Simulation summary

| Formula | Functional | Sn-O distance to the leaving ligand in the reactant [Å] | Total Wiberg-Mayer bond order to the leaving ligand | Relaxed force constant of the bond that breaks [N/m] | Bader charge on the leaving ligand in the reactant [e] | Electronic dissociation energy to unrelaxed fragments [kJ/mol] |
|---|---|---|---|---|---|---|
| gas-phase reaction SnCl2(OH2) → SnCl2 + H2O | PBE0-D3(BJ) | 2.382 | 0.30 | 50 | 0.04 | 75 |
| the gas-phase reaction Sn(NMe2)(OiPr)3 → Sn(NMe2)(OiPr)2 + OiPr | PBE0-D3(BJ) | 1.962 | 0.71 | 302 | -0.62 | 322 |
| the gas-phase reaction SnMe3(OMe) → SnMe3 + OMe | PBE0-D3(BJ) | 1.986 | 0.69 | 294 | -0.68 | 348 |
| gas-phase reaction Sn(OiPr)4 → Sn(OiPr)3 + OiPr | PBE0-D3(BJ) | 1.952 | 0.73 | 317 | -0.61 | 333 |
| gas-phase reaction SnF4(OMe2) → SnF4 + Me2O | PBE0-D3(BJ) | 2.249 | 0.29 | 82 | 0.11 | 126 |
| the gas-phase reaction SnH3(OEt) → SnH3 + OEt | PBE0-D3(BJ) | 1.969 | 0.72 | 317 | -0.65 | 329 |
| gas-phase reaction Sn(OiPr)2 → Sn(OiPr) + OiPr | PBE0-D3(BJ) | 1.986 | 0.81 | 282 | -0.66 | 355 |
| gas-phase reaction SnCl2(OiPr)2 → SnCl2(OiPr) + OiPr | PBE0-D3(BJ) | 1.930 | 0.78 | 353 | -0.57 | 317 |
| gas-phase reaction SnH2(OMe2) → SnH2 + Me2O | PBE0-D3(BJ) | 2.372 | 0.30 | 56 | 0.04 | 74 |
| gas-phase reaction SnH3(OiPr) → SnH3 + OiPr | PBE0-D3(BJ) | 1.970 | 0.73 | 313 | -0.65 | 328 |
| gas-phase reaction SnCl2(OH)2 → SnCl2(OH) + OH | PBE0-D3(BJ) | 1.933 | 0.77 | 359 | -0.59 | 361 |
| gas-phase reaction SnMe(OMe)3 → SnMe(OMe)2 + OMe | PBE0-D3(BJ) | 1.961 | 0.70 | 315 | -0.65 | 334 |
| gas-phase reaction SnCl3(OPh) → SnCl3 + OPh | PBE0-D3(BJ) | 1.947 | 0.70 | 322 | -0.59 | 260 |